First-principles data

AgInGa2 in P4/mmm, no. 123, neutral Ag antisite on the In site (AgIn), pure-element reservoirs, 32-atom supercell | DFT (PBEsol) | E_f 0.21 eV
TaWMo4P6 in P1, no. 1, neutral Mo vacancy (VMo) (site 2 of 4), pure-element reservoirs, 36-atom supercell | PET-OMat-S (machine-learned potential) | E_f 2.26 eV
Sr2Zn3Ga4Si in P-4m2, no. 115, neutral Ga vacancy (VGa) (site 1 of 3), pure-element reservoirs, 30-atom supercell | WC (remark: doubtful: it includes the strain energy of another functional's geometry) | E_f 1.35 eV
matlockite-type CaHCl, neutral Cl vacancy (VCl), pure-element reservoirs, 48-atom supercell | vdW-DF2 (remark: doubtful: it includes the strain energy of another functional's geometry) | E_f 4.61 eV
Ni9ZnSi2 in P4/mmm, no. 123, neutral Zn vacancy (VZn), pure-element reservoirs, 48-atom supercell | PET-OMat-S (machine-learned potential) | E_f 2.40 eV
ordered In0.875Ga0.125P0.375As0.625 in P1, no. 1, neutral As antisite on the In site (AsIn) (site 6 of 7), pure-element reservoirs, 32-atom supercell | SevenNet-0+D3(BJ) (machine-learned potential) | E_f 0.97 eV
PtCu5Zn6 in Immm, no. 71, neutral Cu vacancy (VCu) (site 3 of 3), pure-element reservoirs, 36-atom supercell | DFT (PBEsol) | E_f 0.68 eV
YAuO2 in P63/mmc, no. 194, neutral Y vacancy (VY), pure-element reservoirs, 32-atom supercell | SevenNet-0+D3(BJ) (machine-learned potential) | E_f 10.30 eV
GaAl5Sb6 in R3, no. 146, neutral Sb antisite on the Ga site (SbGa), pure-element reservoirs, 48-atom supercell | optB88-vdW (remark: doubtful: it includes the strain energy of another functional's geometry) | E_f 1.77 eV
Li2In2SiS6 in Cc, neutral Li-on-Si antisite, 44-atom cell, from the pure elements | hybrid DFT (HSE06) | E_f 2.90 eV
Cd3Zn3S5Se in P1, no. 1, neutral Zn antisite on the Cd site (ZnCd) (next to 4 S), pure-element reservoirs, 24-atom supercell | DFT-LDA (remark: doubtful: it includes the strain energy of another functional's geometry) | E_f -0.35 eV
B3NPAs in Cm, no. 8, neutral B vacancy (VB) (next to 2 N), pure-element reservoirs, 24-atom supercell | DFT (PBEsol) | E_f 1.75 eV
RhPtAl2 in Cmmm, no. 65, neutral Rh antisite on the Pt site (RhPt), pure-element reservoirs, 32-atom supercell | SCAN+rVV10 (remark: doubtful: it includes the strain energy of another functional's geometry) | E_f -0.07 eV
MnCo2Sn in P4/mmm, no. 123, neutral Co antisite on the Sn site (CoSn), pure-element reservoirs, 32-atom supercell | r2SCAN+rVV10 | E_f -0.01 eV
NbW2ReSe8 in Imm2, no. 44, neutral Re antisite on the W site (ReW), pure-element reservoirs, 24-atom supercell | r2SCAN+D3(BJ) | E_f 1.45 eV
NaAgF4 in I4/mcm, no. 140, neutral O in an interstitial position (O_{i}), pure-element reservoirs, 24-atom supercell | hybrid DFT (HSE06) (remark: doubtful: it includes the strain energy of another functional's geometry) | E_f 2.50 eV
CoAgCu in C2/m, neutral Cu-on-Co antisite, 36-atom cell, from the pure elements | DFT (r2SCAN) | E_f -0.23 eV
MgZn7O8 in C2, neutral O vacancy (site 2 of 4), 32-atom cell, from the pure elements | hybrid DFT (HSE06) (remark: doubtful: it includes the strain energy of another functional's geometry) | E_f 3.96 eV
RuCo3CuAl3 in P4mm, neutral Ru-on-Al antisite (next to 8 Al, 4 Co, 1 Cu and 1 Ru), 32-atom cell, from the pure elements | SOGGA (remark: doubtful: it includes the strain energy of another functional's geometry) | E_f 0.98 eV
Ca4ZnSn2 in R-3m, no. 166, neutral Ca vacancy (VCa) (5-fold site), pure-element reservoirs, 28-atom supercell | PET-OMAD-S (machine-learned potential) | E_f 1.80 eV
Sn3PS4F3 in R3, no. 146, neutral H in an interstitial position (H_{i}), pure-element reservoirs, 33-atom supercell | DFT (PBEsol) | E_f 0.71 eV
Pt5PdGe2Si in Cm, no. 8, neutral Pt vacancy (VPt) (site 1 of 3), pure-element reservoirs, 27-atom supercell | DFT (PBEsol) | E_f 0.44 eV
Ru2Rh3CoAl6 in I4/mmm, no. 139, neutral Rh vacancy (VRh) (8-fold site), pure-element reservoirs, 24-atom supercell | DFT (r2SCAN) | E_f 2.93 eV
BaBi2F12 in P-1, no. 2, neutral F vacancy (VF) (site 3 of 6), pure-element reservoirs, 30-atom supercell | rVV10 | E_f 1.90 eV
SbS in P-3m1, neutral S-on-Sb antisite (site 3 of 3), 36-atom cell, S-rich | rev-vdW-DF2 | E_f -0.87 eV
TiTa2NbMo4 in R-3m, no. 166, neutral Nb vacancy (VNb), pure-element reservoirs, 32-atom supercell | r2SCAN+SOC | E_f 4.26 eV
Ca2Pd6Ge3 in P31m, neutral Ge-on-Pd antisite (10-fold site), 33-atom cell, from the pure elements | DFT (PBEsol) | E_f 0.10 eV
KCuTe in P-6m2, no. 187, neutral Cu vacancy (VCu), pure-element reservoirs, 24-atom supercell | DFT (r2SCAN) | E_f -0.01 eV
ordered Sn0.5Ge0.5O2 in C2/m, no. 12, neutral native Ge interstitial (Ge_{i}), pure-element reservoirs, 36-atom supercell | DFT (PBEsol) | E_f -0.26 eV
Ir7Ga in Fm-3m, neutral Ir-on-Ga antisite, 32-atom cell, Ga-rich | OFR2 (remark: doubtful: it includes the strain energy of another functional's geometry) | E_f 0.66 eV
ordered Cd0.5Hg0.5S0.25Te0.75 in P3m1, no. 156, neutral Hg vacancy (VHg) (next to 3 S and 1 Te), pure-element reservoirs, 32-atom supercell | DFT (PBEsol) | E_f 1.52 eV
ordered YSc1.5Ga0.5N3 in C2/m, no. 12, neutral O in an interstitial position (O_{i}), pure-element reservoirs, 36-atom supercell | hybrid DFT (HSE06) (remark: doubtful: it includes the strain energy of another functional's geometry) | E_f -0.49 eV